First-principles data

According to r2SCAN+U, Sc3MoO6 (R-3) has a phonon cut-off frequency ν_max of 702 cm⁻¹, a maximum longitudinal phonon frequency at the Gamma point of 701 cm⁻¹, an average phonon frequency ⟨ω⟩ of 369 cm⁻¹, a Debye temperature Θ_D based on the mean phonon frequency ⟨ω⟩ of 709 K, a width of the largest phonon bandgap of 18 cm⁻¹ and an energy of zero-point lattice vibrations of 68.7 meV per atom.

According to DFT-HSE06, Ag2AlBO4 (No. 82) has an ion-clamped dielectric constant of 3.85, an optical refractive index of 1.96, a refractive index anisotropy (Δn) of 0.015, a R (below E_g) of 0.106 and an electronic polarizability α_e of 10.1 Å³ per formula unit.